Crystal  Symmetry  System  Method  Remark  Result
Ca3MnN3  Cmcm  O_N defect (5-fold site), substitution level 1/12  HSE06  -  lattice constant a 8.454 Å; lattice constant b 10.13 Å; lattice constant c 4.994 Å; mean distance from the doped site to its nearest neighbour 1.960 Å; change in volume per atom 0.215 %
SrAu3Zn2  P6/mmm  Ga_Zn defect, substitution level 1/12  r²SCAN  -  lattice constant a 5.866 Å; lattice constant c 4.061 Å; mean distance from the doped site to its 6 nearest neighbours 2.650 Å; change in volume per atom 0.247 %
Sr6PtNi  P-31c  Ir_Pt defect, substitution level 1/4  r²SCAN  -  lattice constant a 7.366 Å; lattice constant c 14.20 Å; mean distance from the doped site to its 6 nearest neighbours 2.950 Å; change in volume per atom -0.427 %
MgLa3Bi5  P63/mcm  -  PBEsol  -  lattice constant a 9.709 Å; lattice constant c 6.503 Å
Ta3Nb2N5  P-6m2  C_N defect (next to 6 Nb), 6.67% C-doped  r²SCAN  -  lattice constant a 2.949 Å; lattice constant c 14.39 Å; mean distance from the doped site to its 6 nearest neighbours 2.226 Å; change in volume per atom 0.334 %
In2Ga4PAs5  Cm  Pb substituting for In (next to 2 As and 2 P), 1 in 6  r²SCAN  -  lattice constant a 13.58 Å; lattice constant b 4.091 Å; lattice constant c 11.67 Å; mean distance from the doped site to its 4 nearest neighbours 2.733 Å; change in volume per atom 1.388 %
CaPtAl2  R3m  Hf_Ca defect, substitution level 1/8  r²SCAN  -  lattice constant a 4.300 Å; lattice constant c 15.61 Å; mean distance from the doped site to its 11 nearest neighbours 3.082 Å; change in volume per atom -2.880 %
Sc8SnSb5  I-4  As_Sb defect (site 1 of 2), substitution level 1/10  r²SCAN  -  lattice constant a 8.632 Å; lattice constant c 8.698 Å; mean distance from the doped site to its 8 nearest neighbours 2.898 Å; change in volume per atom -1.400 %
Ag2AuGaF6  C2/m  -  PBEsol  -  lattice constant a 6.981 Å; lattice constant b 8.547 Å; lattice constant c 5.005 Å
LaTiNO2  I2_12_12_1  Cl_O defect (5-fold site), 12.5% Cl-doped  r²SCAN  -  lattice constant a 5.661 Å; lattice constant b 5.706 Å; lattice constant c 8.123 Å; mean distance from the doped site to its 2 nearest neighbours 2.343 Å; change in volume per atom 6.577 %
Ba2Pd6SiAs  R-3m  -  r²SCAN  -  lattice constant a 6.712 Å; lattice constant c 16.41 Å; density 7.905 g/cm³; mean distance to the nearest neighbour 2.588 Å; shortest distance between two atoms 2.415 Å
TaNbMo2C2  P3m1  -  r²SCAN  -  lattice constant a 3.101 Å; lattice constant c 9.521 Å
Ga3N2P  P3m1  In substituting for Ga (next to 1 N), 1 in 12  r²SCAN  -  lattice constant a 3.412 Å; lattice constant c 8.571 Å; mean distance from the doped site to its nearest neighbour 2.120 Å; change in volume per atom 2.452 %
Zr4Ti2NbN7  R-3m  Sc_Zr defect (site 2 of 2), 25% Sc-doped  r²SCAN  -  lattice constant a 3.147 Å; lattice constant c 53.97 Å; mean distance from the doped site to its 6 nearest neighbours 2.239 Å; change in volume per atom -1.044 %
Cu2HfS2Se  P-1  -  r²SCAN  -  lattice constant a 3.781 Å; lattice constant b 6.792 Å; lattice constant c 9.551 Å
211 MAX phase Ti2AlC  -  N_C defect, substitution level 1/8  r²SCAN  -  lattice constant a 3.048 Å; lattice constant c 13.68 Å; mean distance from the doped site to its 6 nearest neighbours 2.086 Å; change in volume per atom -0.723 %
MgMnHfSe4  Imma  -  PBEsol  -  lattice constant a 7.682 Å; lattice constant b 7.718 Å; lattice constant c 11.21 Å
Ge2Bi2S2Te3  R3m  As substituting for Te (next to 3 Ge), 8.33% As  r2SCAN+rVV10  -  lattice constant a 4.095 Å; lattice constant c 51.70 Å; mean distance from the doped site to its 3 nearest neighbours 2.559 Å; change in volume per atom -1.665 %
Cd3ZnSe4  Pmm2  Al_Zn defect, substitution level 1/4  r²SCAN  -  lattice constant a 4.248 Å; lattice constant b 8.553 Å; lattice constant c 6.064 Å; mean distance from the doped site to its 4 nearest neighbours 2.436 Å; change in volume per atom 1.320 %
SrPb2Ti3O9  Pm  Nb substituting for Ti (site 2 of 3), 1 in 6  r²SCAN  -  lattice constant a 5.660 Å; lattice constant b 3.935 Å; lattice constant c 9.047 Å; mean distance from the doped site to its 5 nearest neighbours 1.969 Å; change in volume per atom 0.402 %
scheelite-type CaMoO4  I4_1/a  In_Ca defect, substitution level 1/4  r²SCAN  -  lattice constant a 5.186 Å; lattice constant c 11.29 Å; mean distance from the doped site to its 8 nearest neighbours 2.379 Å; change in volume per atom -2.354 %
CsPdBr3  C2/m  -  HSE06  -  lattice constant a 7.739 Å; lattice constant b 10.95 Å; lattice constant c 9.474 Å; density 3.993 g/cm³; mean distance to the nearest neighbour 2.692 Å; β of the conventional cell 96.84 °
Na2AgAsS4  I-4  -  r²SCAN  -  lattice constant a 7.077 Å; lattice constant c 7.377 Å
TiRuNiAl  F-43m  Mn_Ni defect, substitution level 1/8  r²SCAN  -  lattice constant a 5.954 Å; mean distance from the doped site to its 8 nearest neighbours 2.545 Å; change in volume per atom -0.240 %
Rh2InSi  P4/mmm  Cd_In defect, substitution level 1/8  r²SCAN  -  lattice constant a 2.894 Å; lattice constant c 6.987 Å; mean distance from the doped site to its 12 nearest neighbours 2.910 Å; change in volume per atom -0.199 %
La2HfO5  Cmcm  Zr substituting for La, 1 in 8  HSE06  -  lattice constant a 4.132 Å; lattice constant b 11.88 Å; lattice constant c 11.06 Å; mean distance from the doped site to its 6 nearest neighbours 2.158 Å; change in volume per atom -3.020 %
Ag2PdF4  P21/c  -  PBEsol  -  lattice constant a 4.017 Å; lattice constant b 8.703 Å; lattice constant c 5.654 Å; density 6.713 g/cm³; mean distance to the nearest neighbour 2.093 Å; β of the conventional cell 94.80 °
Pd3NiSb8  R-3  -  r²SCAN  -  lattice constant a 9.129 Å; lattice constant c 11.21 Å; density 8.321 g/cm³; mean distance to the nearest neighbour 2.631 Å; shortest distance between two atoms 2.600 Å
MnAl2Si  P63/mmc  Fe substituting for Al, 1 in 16  r²SCAN  doubtful  lattice constant a 3.983 Å; lattice constant c 7.912 Å; mean distance from the doped site to its 11 nearest neighbours 2.586 Å; change in volume per atom 0.223 %
SnSi4  Imm2  In_Sn defect, substitution level 1/10  r²SCAN  -  lattice constant a 3.971 Å; lattice constant b 20.12 Å; lattice constant c 5.678 Å; mean distance from the doped site to its 4 nearest neighbours 2.560 Å; change in volume per atom -0.153 %
FePt3  I4/mmm  -  r²SCAN  -  lattice constant a 3.899 Å; lattice constant c 7.753 Å
Sr2RuCo3Ge4  C222  Al_Ge defect (next to 4 Co), substitution level 1/12  r²SCAN  -  lattice constant a 5.774 Å; lattice constant b 5.776 Å; lattice constant c 10.77 Å; mean distance from the doped site to its 4 nearest neighbours 2.362 Å; change in volume per atom 0.284 %